With MACE-MPA-0 (machine-learned potential), we obtain for substitutional niobium on the zirconium site in orthorhombic HfO6S2SnZr2 (Fmm2, no. 42) (1/4 substitution) a substitution energy E_sub of 2.38 eV. Calculations on substitutional bromine on the tellurium site in cinnabar-type cadmium(II) telluride (P3121, no. 152) (1/12 substitution) with PET-OMat-S+D3(BJ) (machine-learned potential) yield a substitution energy E_sub of -0.63 eV. With PBE+D3(BJ), we obtain for substitutional germanium on the gallium site (next to 1 Ga and 3 S) in trigonal ordered In0.5Ga0.5S0.5Se0.5 (P3m1, no. 156) (1/8 substitution) a substitution energy E_sub of 1.49 eV. With DFT-LDA, we obtain for substitutional aluminum on the germanium site (site 2 of 3) in monoclinic Bi2Ge3Te6 (Cm, no. 8) (1/9 substitution) (remark: doubtful: it includes the strain energy of another functional's geometry) a substitution energy E_sub of -0.42 eV. Calculations on substitutional aluminum on the gallium site in trigonal ordered In0.75Ga0.25Te0.25Se0.75 (P3m1, no. 156) (1/4 substitution) with DFT-LDA (remark: doubtful: it includes the strain energy of another functional's geometry) yield a substitution energy E_sub of -0.36 eV. With SevenNet-0 (machine-learned potential), we obtain for substitutional gallium on the cadmium site in orthorhombic AlCdInO4 (Imma, no. 74) (1/4 substitution) a substitution energy E_sub of -0.64 eV. Calculations on substitutional cadmium on the silver site in cubic AgIn2Na3 (Fd-3m, no. 227) (1/4 substitution) with PET-OMat-S (machine-learned potential) yield a substitution energy E_sub of 0.12 eV. With r2SCAN meta-GGA, we obtain for substitutional boron on the nitrogen site (site 2 of 2) in trigonal NNbTa (P31m, no. 157) (1/9 substitution) a substitution energy E_sub of 2.03 eV. With PBE+D3, we obtain for substitutional sulfur on the nitrogen site (site 1 of 8) in monoclinic ordered Si2.5Ge0.5N4 (Pm, no. 6) (1/16 substitution) (remark: doubtful: it includes the strain energy of another functional's geometry) a substitution energy E_sub of 3.14 eV. With SevenNet-l3i5 (machine-learned potential), we obtain for substitutional sulfur on the phosphorus site in rhombohedral ordered LiZnP0.5As0.5 (R3m, no. 160) (biaxial ε_∥ = +1.2% in (0001) ({111} in cubic indices), 1/4 substitution) a substitution energy E_sub of -0.65 eV. Calculations on Pb substituting for Bi in BiTaS4 (P-6m2) (1 in 4) with MACE-MPA-0 (machine-learned potential) (remark: doubtful: it includes the strain energy of another functional's geometry) yield a substitution energy E_sub of -0.06 eV. With MACE-MPA-0 (machine-learned potential), we obtain for Zn substituting for Ge in TiGeSi (F222) (1 in 12) a substitution energy E_sub of 0.52 eV. Calculations on In substituting for Mo in TaMoS4 (P-6m2) (1 in 4) with PET-OMat-S (machine-learned potential) (remark: doubtful: it includes the strain energy of another functional's geometry) yield a substitution energy E_sub of 4.13 eV. With DFT (PBEsol), we obtain for substitutional bismuth on the germanium site in monoclinic ordered Si1.5Ge0.5C (P21, no. 4) (1/4 substitution) a substitution energy E_sub of 1.72 eV. Calculations on substitutional mercury on the aluminum site (next to 2 As and 2 P) in orthorhombic ordered AlP0.25As0.75 (Amm2, no. 38) (1/32 substitution) with MACE-MPA-0 (machine-learned potential) yield a substitution energy E_sub of 1.68 eV. Calculations on Mg substituting for Ti in Ti2WSi6 (C222) (1 in 8) with DFT (PBEsol) yield a substitution energy E_sub of 3.14 eV. With DFT (PBE), we obtain for substitutional sulfur on the carbon site in rhombohedral C2N3Zr5 (R-3m, no. 166) (1/8 substitution) a substitution energy E_sub of 0.27 eV. With PET-OMat-S (machine-learned potential), we obtain for substitutional potassium on the barium site in orthorhombic ordered Ba0.5Ca0.5Al4 (Cmmm, no. 65) (1/4 substitution) a substitution energy E_sub of 1.36 eV. Calculations on Se substituting for S in NaInS2 (R-3m) (1 in 14) with DFT (PBE) (remark: doubtful: it includes the strain energy of another functional's geometry) yield a substitution energy E_sub of 0.21 eV. Calculations on substitutional indium on the tin site (next to 6 S) in rhombohedral ordered SnS1.75Te0.25 (R3m, no. 160) (1/8 substitution) with DFT (PBEsol) yield a substitution energy E_sub of 0.41 eV. With r2SCAN meta-GGA, we obtain for substitutional indium on the bismuth site in hexagonal BiMg (P-6m2, no. 187) (+1% (0001) epitaxial strain, dopant fraction 1/18) (remark: doubtful: it includes the strain energy of another functional's geometry) a substitution energy E_sub of -0.36 eV. With PET-OMAD-S (machine-learned potential), we obtain for substitutional hafnium on the niobium site (14-fold site) in monoclinic Mo4Nb2Ti (Cm, no. 8) (1/8 substitution) a substitution energy E_sub of 0.31 eV. With DFT (PBEsol), we obtain for substitutional sodium on the potassium site in rhombohedral BrKO3 (R3m, no. 160) (1/7 substitution) a substitution energy E_sub of 0.56 eV. Calculations on substitutional yttrium on the strontium site in rhombohedral Nb3O6Sr (R3m, no. 160) (1/7 substitution) with DFT (PBEsol) yield a substitution energy E_sub of -0.46 eV.